First-principles data

| crystal | symmetry | theory | remark | result | observed |
|---|---|---|---|---|---|
| CaCuScSe3 | P2_1/m | DFT (r2SCAN) | - | gap slope with pressure -17.6 meV/GPa; calculated gap slope with log volume 1.00 eV; calculated least direct gap slope with log volume 0.40 eV; hydrostatic bulk modulus 56.9 GPa | - |
| CsSr2NpO5 | Immm | hybrid DFT (HSE06) | - | calculated least direct gap 3.32 eV | - |
| La2OI3 | C2/m | r²SCAN+rVV10 | - | mean Bader charge (La) 1.75 e; mean Bader charge (O) -1.39 e; mean Bader charge (I) -0.67 e | - |
| YAu2In | P6_3/mmc | DFT (r2SCAN) | - | permittivity at 633 nm (ε1) 0.53; permittivity at 633 nm (ε2) 12 | - |
| MgCuZn | Imma | DFT (r2SCAN) | - | states at the Fermi level 0.23 per eV per atom | - |
| Ti2NiRh2CuAl2 | P-4m2 | DFT (r2SCAN) | - | formation energy -0.74 eV per atom | - |
| Y2MgIr3Ga4 | P-4m2 | DFT (r2SCAN) | - | field gradient Vzz (Y) 6.60 ×10²¹ V/m²; field gradient's asymmetry (Y) 0.23; field gradient Vzz (Mg) 1.14 ×10²¹ V/m²; field gradient's asymmetry (Mg) 0.00; quadrupole coupling size (Mg) 5.51 MHz; highest NQR line (Mg) 1.65 MHz | - |
| CaCrP2O7 | P-1 | r²SCAN+U | - | mean Bader charge (Ca) 1.67 e; mean Bader charge (Cr) 1.56 e; mean Bader charge (P) 3.88 e; mean Bader charge (O) -1.57 e | - |
| Ru | - | DFT (r2SCAN) | - | absorption of a small sphere in water (400 to 700 nm) 5.2 μm²/μm³; absorption of a small sphere in water (700 to 1350 nm) 3.0 μm²/μm³ | - |
| Mo2P3 | C2/m | DFT (r2SCAN) | - | states at the Fermi level per eV per atom of its element (Mo 4d) 0.52; states at the Fermi level per eV per atom of its element (P 3p) 0.13 | - |
| NaMoO(PO4) | C2/c | r²SCAN+U | - | magnetic moment 0.00 μB per atom | - |
| VAuGa | C2/m | DFT (r2SCAN) | - | mean Bader charge (V) 0.82 e; mean Bader charge (Au) -1.01 e; mean Bader charge (Ga) 0.19 e | - |
| CrFeGe2 | P21 | hybrid DFT (HSE06) | - | calculated band gap 0.00 eV | - |
| Ce5Fe2B6 | R-3m | DFT (r2SCAN) | - | states at the Fermi level 0.93 per eV per atom | - |
| TlCaTmBr6 | P-31c | r²SCAN+rVV10 shifted to the HSE06 gap | 4f levels left out | onset of direct absorption at 1 per μm 4.94 eV; calculated onset above band gap 0.27 eV; onset of direct absorption at 10 per μm 5.16 eV; direct absorption at 589 nm 0.00 per μm; efficiency of an ideal solar cell 0.5 μm thick by direct absorption 0.0 % | - |
| double perovskite Sr2YOsO6 | - | hybrid DFT (HSE06) | - | calculated least direct gap 2.41 eV | - |
| BaAg2Sn2 | C2/m | DFT (r2SCAN) | - | mean interband ε2 from 800 to 2500 nm 10 | - |
| K2Cu3CoF12 | P-1 | r²SCAN+U | - | energy above hull 7 meV/atom; density 3.69 g/cm³ | - |
| MgIn4SnS8 | R3m | DFT (r2SCAN) | - | interband ε2 (3 eV) 4.1; interband ε2 (5 eV) 9.0 | - |
| AgCuF5 | P-1 | r²SCAN+U | - | mean Bader charge (Ag) 1.52 e; mean Bader charge (Cu) 1.56 e; mean Bader charge (F) -0.62 e | - |
| Ba5Pt2Sn | I4/mcm | DFT (r2SCAN) | - | volume 37.0 Å³ per atom | - |
| K2BaThO4 | P2/m | DFT (r2SCAN) | - | energy above hull 28 meV/atom; cohesive energy 5.40 eV/atom; density 5.43 g/cm³; formation energy with spin-orbit coupling -2.772 eV/atom | K2BaThO4 (disordered NaCl type, Fm-3m): density = 5.47 g/cm³ (X-ray density, X-ray diffraction) |
| Zr3TlS | Cmcm | DFT (r2SCAN) | - | electrons per atom (filled shells, Zr 4d) 3.1; band centre from the Fermi level (filled shells, Zr 4d) -2.06 eV; electrons per atom (filled shells, Tl 6s) 1.3; band centre from the Fermi level (filled shells, Tl 6s) -7.27 eV; electrons per atom (filled shells, Tl 6p) 2.5; band centre from the Fermi level (filled shells, Tl 6p) -2.08 eV | - |
| KHgPuSe3 | Cmcm | r²SCAN+rVV10 | - | energy above hull 14 meV/atom; cohesive energy 3.54 eV/atom; density 6.92 g/cm³; formation energy with spin-orbit coupling -1.287 eV/atom | - |